First-principles data

At the r²SCAN with spin–orbit coupling level, AlGaCo$_{4}$La$_{2}$ [P$\bar{3}$m1, No. 164] shows a magneto-crystalline anisotropy energy density K$_{MCA}$ of -1.38 MJ/m³ and a magnetic anisotropy ΔE of -0.34 meV per magnetic atom.
At the r2SCAN level, a neutral Ta-site vacancy in Ba$_{5}$Ta$_{2}$O$_{11}$ [C2/c, No. 15] (tantalum chemical potential at its upper limit) shows an unrelaxed defect formation energy of 18.09 eV.
At the r2SCAN level, Cu6CrO8 [Fm-3m] shows an average spin moment m$_{s}$ per Cu site including the moments it induces of 0.78 Bohr magnetons and an average spin moment m$_{s}$ per Cr site including the moments it induces of 2.16 Bohr magnetons.
According to r²SCAN+U+rVV10, titanium difluoride (TiF$_{2}$) [Pc, No. 7] has an in-plane electron mass of 1.5 m0, an electron density-of-states effective mass of 5.1 m0, a 300 K effective density of conduction-band states N$_{C}$ of 2.9e+20 per cm³, an E(next same-spin CB) − E(lowest CB) of 0.69 eV, an effective mass of a hole (m*$_{h}$) of 3.6 m0 and an in-plane hole effective mass of 2.4 m0.
At the r2SCAN level, In$_{4}$PtRh$_{3}$ [I4/mmm, No. 139] shows a platinum electric field gradient (V$_{zz}$) of -3.54 ×10²¹ V/m² and an asymmetry parameter of the electric field gradient at Pt of 0.00.
According to r²SCAN+rVV10, the cesium mercury aluminum bromide Cs2HgAlBr5 [I4mm, no. 107] has a mercury electric field gradient (V$_{zz}$) of -1.41 ×10²¹ V/m² and an asymmetry parameter of the electric field gradient at Hg of 0.00.
At the r2SCAN level, PtCu2Ga2 [C2/m] shows a platinum electric field gradient (V$_{zz}$) of -8.78 ×10²¹ V/m² and an asymmetry parameter of the electric field gradient at Pt of 0.56.
According to r2SCAN, NbV4In [F-43m] has an E(best non-AM order) − E(best AM order) of 0.1 meV per magnetic atom.
According to HSE06 with spin–orbit coupling, holes in lithium orthogermanate (Li$_{4}$GeO$_{4}$) [Cmcm, No. 63] has a (PF/τ)_max (300 K) of 18 ×10¹⁰ W/(m K² s), a (PF/τ)_max (600 K) of 35 ×10¹⁰ W/(m K² s) and a (PF/τ)_max (900 K) of 39 ×10¹⁰ W/(m K² s).
At the r²SCAN+rVV10 level, Sr$_{2}$Sb$_{2}$Te [I4/mmm, No. 139] shows a luminous transmittance of a 10 nm thick film of 64 %.
At the r2SCAN level, ScFe3C [Pm-3m] (remark: With all its spins parallel, the crystal lies 20 meV per spin above this order in r2SCAN, which is far more than in the model. So its spins don't follow the model, and none of these values can be relied on) shows a θ$_{CW}$ of 580 K.
According to r²SCAN+rVV10 with HSE06 band edges, the cubic gallium antimonide (110)/cubic bismuth orthosilicate (110) interface (remark: this method missed its lab check) has a conduction band offset of the film with respect to the substrate of -1.08 eV.
At the GW (G0W0 from HSE06) level, GaIrRuZr [F$\bar{4}$3m, No. 216] shows a theoretical energy band gap of 0.08 eV.
According to r2SCAN, Rh$_{4}$InLiO$_{8}$ [F$\bar{4}$3m, No. 216] has a hole polaron effective mass of 4.0 m0.
At the r²SCAN+U level, europium digermanide (EuGe$_{2}$) [Cmmm, No. 65] shows a θ$_{CW}$ of -67 K.
According to r²SCAN+rVV10 with HSE06 band edges, Cmcm HfGe2(001) on P3121 GeO2(10-10) (remark: this method failed a lab check: a barrier's change between two metals on one substrate) has a Φ$_{Bn}$ of 1.52 eV and a Φ$_{Bp}$ of 3.91 eV.
At the HSE06 level, an Ac-site vacancy in AcSF [P4/nmm, No. 129] (remark: further charges may be stable) shows a transition level (3+/+) above E$_{v}$ of 0.53 eV.
At the r2SCAN level, IrY$_{2}$Si$_{2}$ [P4/mbm, No. 127] shows an asymmetry parameter of the electric field gradient at Y of 0.76, an iridium electric field gradient (V$_{zz}$) of 5.55 ×10²¹ V/m², an asymmetry parameter of the electric field gradient at Ir of 0.00, an unsigned quadrupole coupling constant (QCC) of Ir of 110 MHz and a highest NQR transition frequency for Ir of 54.8 MHz.
According to r²SCAN with HSE06 band edges, V on Y's site in YB3O6 [Ibam] (in the growth that favours it most) has a formation energy (E$_{F}$ = E$_{g}$/2) of 2.14 eV.
According to r2SCAN, Sn$_{2}$IrLa [Cmcm, No. 63] has an iridium electric field gradient (V$_{zz}$) of -2.10 ×10²¹ V/m² and an asymmetry parameter of the electric field gradient at Ir of 0.02.
According to HSE06 with spin–orbit coupling, electrons in Bi4Te5S [Cm] has a thermopower at 600 K for a doping level of 1e+18 cm⁻³ of -19 μV/K.
At the r2SCAN level, CaPdCuAl [R3m] shows a luminous transmittance of a 10 nm thick film of 54 %.
At the r²SCAN+U level, Fe$_{4}$MnCuO$_{8}$ [F$\bar{4}$3m, No. 216] shows an orbital-resolved DOS at E$_{F}$ for Cu 3d (eV⁻¹ per Cu atom) of 0.42, an orbital-resolved DOS at E$_{F}$ for Mn 3d (eV⁻¹ per Mn atom) of 0.032, an orbital-resolved DOS at E$_{F}$ for Fe 3d (eV⁻¹ per Fe atom) of 0.015 and an orbital-resolved DOS at E$_{F}$ for O 2p (eV⁻¹ per O atom) of 0.061.
At the r²SCAN+rVV10 with HSE06 band edges level, the tetragonal cadmium germanium arsenide (101)/tetragonal silver aluminum selenide (101) interface, coincidence cell 2 (remark: this method missed its lab check) shows a valence band offset of the film with respect to the substrate of 0.75 eV.
According to r²SCAN with HSE06 band edges, a substitutional La impurity at the Ba site in Y$_{2}$Ba$_{2}$O$_{5}$ [C2/m, No. 12] (in the growth limit that most favours this defect) (remark: further charges may be stable) has an E$_{f}$(q = +1, E$_{F}$ = E$_{VBM}$) of -3.22 eV and an E$_{f}$(q = 0, E$_{F}$ = E$_{VBM}$) of 1.09 eV.
At the r2SCAN level, Ag3Hf2F14 [P-1] shows an average Bader charge of Ag of 1.34 e, an average Bader charge of Hf of 2.93 e and an average Bader charge of F of -0.71 e.
According to r²SCAN+rVV10, PdSO3 [P21/m] (at 300 K) has a phonon thermal conductivity along the a axis of 3.7 W m-1 K-1, a LTC along the b-axis of 17 W m-1 K-1 and a c-axis lattice thermal conductivity of 9.5 W m-1 K-1.
At the r²SCAN+U+rVV10 level, MnAsF2 [P21/m] shows a shortest Mn–F distance of 2.11 Å and a minimum As–As interatomic distance of 2.34 Å.
At the r2SCAN level, Ir$_{2}$Zr$_{7}$Te$_{2}$ [Imm2, No. 44] shows an iridium electric field gradient (V$_{zz}$) of 31.4 ×10²¹ V/m², an asymmetry parameter of the electric field gradient at Ir of 0.42, an unsigned quadrupole coupling constant (QCC) of Ir of 620 MHz and a highest NQR transition frequency for Ir of 319 MHz.
According to r2SCAN, NaCu$_{2}$Se$_{2}$O$_{10}$H$_{2}$ [C2/m, No. 12] has a b-axis electron effective mass of 1.6 m0 and an effective electron mass at 5° to the [101] direction of 33 m0.
At the HSE06 with spin–orbit coupling level, holes in TiBa$_{2}$Se$_{2}$S$_{2}$ [I4/mmm, No. 139] shows a thermopower at 900 K for a doping level of 1e+19 cm⁻³ of 6 μV/K.
At the r2SCAN level, the 193Ir Mössbauer spectrum of IrSm$_{2}$K$_{2}$O$_{7}$ [R$\bar{3}$c, No. 167] shows an iridium quadrupole splitting Δ of 1.15 mm/s, an iridium electric field gradient (V$_{zz}$) of 7.46 ×10²¹ V/m² and an asymmetry parameter of the electric field gradient at Ir of 0.03.